DFT results

Q: What does HSE06@PBE give for a nanosheet of tin cadmium selenide (SnCdSe2) (+0.75% uniaxial strain along the shortest lattice vector)?
A: The calculated lowest direct band-gap energy E_dir is 2.307 eV.

Task: estimate the DFT (LDA) result for ScGe2SbS5 in P3m1.
Answer: calculated lowest direct band-gap energy E_dir 0.726 eV